Calculated properties

formula; space group; case; functional; remark; isotropic ¹⁷⁷Hf hyperfine coupling a [MHz]; axial ¹⁷⁷Hf hyperfine coupling b (A∥ = a + 2b) [MHz]
monoclinic HfO2; P21/c; La on Hf's site next to S on O's site, charge 0, spin 1/2, on the O site with 3 Hf at a mean 2.08 Å, about C1 symmetry, nucleus: Hf with 6 O at 2.04 to 2.24 Å and 1 S at 2.45 Å, 2.45 Å from the atom with the most spin; DD-PBE0 on HSE06 geometries; "this charge is never the stable one; the isotropic part lacks core polarization"; 5.79; 2.66